Calculated properties

DFT-r2SCAN gives Mo3 Ta1 (110) in Fm-3m (8.9 Å film) a mean NN distance of 2.676 Å, a geometric slab thickness excluding atomic radii of 6.686 Å and a shortest interatomic distance of 2.640 Å.
DFT-r2SCAN gives Co2 Fe3 Ni2 (11-20) in R3m (3.7 Å film) a mean NN distance of 2.336 Å, a geometric slab thickness excluding atomic radii of 2.486 Å and a shortest interatomic distance of 2.166 Å.
DFT-r2SCAN predicts that Al2 Ga2 Mn3 (100) in C2/m (4.0 Å film) has a mean NN distance of 2.589 Å, a geometric slab thickness excluding atomic radii of 3.227 Å and a shortest interatomic distance of 2.529 Å.
DFT-r2SCAN gives In2 O1 Ti6 (10-10) in P-3m1 (10.2 Å film) a mean NN distance of 2.277 Å, a geometric slab thickness excluding atomic radii of 8.666 Å and a shortest interatomic distance of 2.033 Å.